DFT results

crystal	case	method	remark	solute binding energy at the most stable site relative to a substitutional site in bulk Si, negative if bound [eV]
Cu substituting for Si at the Σ5 (310)[001] symmetric tilt grain boundary in diamond-cubic Si	q = 0, 1 solute atom per 0.94 nm²	r²SCAN	not checked against measurements	-0.65